Calculated properties

Compound  System  Functional  Remark  Charge state stable throughout the band gap of amorphous InGaZn4O7 [e]
oxygen vacancy (V_O) close to the interface between amorphous HfO2 and amorphous InGaZn4O7  mixed Hf/Zn coordination (3 Hf, 1 Zn), 3.1 Å inside a-HfO2 from interface 2  HISS  one site in one model; shallow levels aren't counted; a nearby site is lower; a lower state of another sort isn't counted; a lower structure may be missing  2